First-principles data

SCAN run on Sn3GeN2Br2, sheet (remark: doubtful: it includes the strain energy of another functional's geometry) finished: mixing enthalpy ΔH_mix with respect to Sn2NBr and Ge2NBr in the same 2D structure = 5.084 meV per atom